Calculated properties

Compound	Symmetry	Case	Functional	Result
AgTl5	P4/mmm	-	OFR2	DOS near EF (about ±0.2 eV) 0.499 states/eV per atom
VCu	P4/mmm	on the lattice of VNi	PBEsol	DOS near EF (about ±0.2 eV) 1.090 states/eV per atom; average Fermi velocity 3.935 10⁵ m/s
TiTaFeCo	F-43m	-2% (001) biaxial strain	PBEsol	DOS near EF (about ±0.2 eV) 0.971 states/eV per atom; average Fermi velocity 2.939 10⁵ m/s; spin polarisation in the vicinity of the Fermi level 24.80 %; largest atomic spin magnetic moment 0.933 μB; E_MAE (easy axis > 0) -0.046 meV atom⁻¹; magnetocrystalline anisotropy energy per unit volume (positive values favor an easy axis) -0.563 MJ/m³
Y3CuO	P4/mbm	-	WC	DOS near EF (about ±0.2 eV) 0.772 states/eV per atom